First-principles data

| Compound | Space group | Case | Method | Remark | Lattice constant a [Å] | Lattice constant c [Å] |
|---|---|---|---|---|---|---|
| WNiP2 | P63/mmc | - | r²SCAN | - | 3.332 | 11.169 |
| layered hexagonal (held flat) Al0.75Sc0.25N with compensating vacancies on 4.17% of the cation sites and compensating vacancies on 4.17% of the N sites | - | stress-free, one quasi-random Al34Sc12N46 cell | r2SCAN+rVV10 | - | 3.393 | 4.274 |
| wurtzite BeO with Mg on 41.7% of the cation sites | - | stress-free, one quasi-random Be28Mg20O48 cell | LDA | not checked against measurements | 2.941 | 4.547 |
| layered h-AlN (constrained flat) doped with 4.17 cat.% Mg and with O on 4.17% of the anion sites | - | stress-free, one quasi-random Al46Mg2N46O2 cell | r²SCAN | not checked against measurements | 3.299 | 4.152 |